{"formula": "MoWC2", "sg": "Imm2", "case": "point defect S_C (next to 4 Mo and 2 W), 1-in-16 replacement", "xc": "DFT-r2SCAN", "density of states within about 0.4 eV of the Fermi level [states/eV per atom]": 0.165}
{"formula": "Sr2Pt3ZnGe4", "sg": "P-4m2", "xc": "DFT-PBEsol", "formation energy [eV/atom]": -0.7}
{"formula": "2H-TaS2", "sg": "P6_3/mmc", "case": "point defect La_Ta, 1-in-8 replacement", "xc": "PET-OMAD-S (machine-learned potential)", "remark": "doubtful: it includes the strain energy of another functional's geometry", "substitution energy [eV]": 1.5}
{"formula": "TaNb4Se2S2", "sg": "C2/m", "case": "P substituting for S, 1 in 6", "xc": "WC", "remark": "doubtful: it includes the strain energy of another functional's geometry", "substitution energy [eV]": 0.4}
{"formula": "rock-salt InSe", "sg": "Fm-3m", "xc": "DFT (LDA)", "density of states within about 0.4 eV of the Fermi level [states/eV per atom]": 0.446}
{"formula": "MoTa", "sg": "P4/nmm", "case": "(100) surface, slab thickness = 6.4 Å", "xc": "DFT-HSE06", "work function [eV]": 3.9}
{"formula": "PdAu3In2", "sg": "C2/m", "case": "Cd substituting for Au (next to 8 Au, 3 In and 1 Pd), 1 in 18", "xc": "DFT-PBEsol", "density of states within about 0.4 eV of the Fermi level [states/eV per atom]": 0.315}
{"formula": "InAuBa2O4", "sg": "P4/mmm", "case": "neutral point defect V_Au, 32 atoms per supercell", "xc": "DFT-r2SCAN", "mean outward shift of the defect site's first shell of neighbours [Å]": 0.118, "largest shift of a host atom [Å]": 0.118}
{"formula": "RhLaGe", "sg": "P6_3/mmc", "case": "(11-20) surface, slab thickness = 6.4 Å", "xc": "DFT-r2SCAN", "mean distance to the nearest neighbour [Å]": 2.659, "distance between the film's outermost nuclei [Å]": 4.276, "shortest distance between two atoms [Å]": 2.343}
{"formula": "PdSr2RaO5", "sg": "Immm", "xc": "PET-MAD-S 1.6 (machine-learned potential)", "volume [Å³/atom]": 16}
{"formula": "Cu4Ti3Si2", "sg": "P-62m", "case": "(10-10) surface, slab thickness = 20.9 Å", "xc": "DFT (LDA)", "theoretical band gap [eV]": 0.0}
{"formula": "CoRu5", "sg": "R32", "case": "neutral point defect V_Co, 24 atoms per supercell", "xc": "DFT-PBEsol", "density of states within about 0.4 eV of the Fermi level [states/eV per atom]": 1.016}
{"formula": "chalcopyrite CuBSe2", "case": "point defect Hf_Cu, 1-in-8 replacement", "xc": "DD-r²SCANH", "remark": "doubtful: the moment doesn't fit the electron count, so bands are partly filled on this k-mesh", "theoretical widest gap near the Fermi level [eV]": 1.120, "theoretical gap between filled and empty levels [eV]": 0.000, "net spin moment of the cell [μB]": 1.25, "largest spin moment on one atom [μB]": 0.659}
{"formula": "GaCrSe3", "sg": "Cmc2_1", "xc": "rev-vdW-DF2", "hole mass (harmonic mean over directions) [m_e]": 0.516, "largest spin moment on one atom [μB]": 2.936}
{"formula": "Mg2AgAlS4", "sg": "I-42m", "xc": "MACE-MPA-0 (machine-learned potential)", "elastic constant C44 [GPa]": 27.27, "Poisson's ratio (Hill average)": 0.357, "longitudinal speed of sound in a polycrystal [km/s]": 5.357, "transverse speed of sound in a polycrystal [km/s]": 2.524, "elastic Debye temperature [K]": 300.0}
{"formula": "ZrI2Cl", "sg": "Amm2", "case": "Br substituting for I (site 2 of 3), 1 in 16", "xc": "r²SCAN+D3(BJ)", "lattice constant a [Å]": 6.390, "lattice constant b [Å]": 12.38, "lattice constant c [Å]": 7.309, "mean distance from the doped site to its 2 nearest neighbours [Å]": 2.730, "change in volume per atom [%]": -0.245}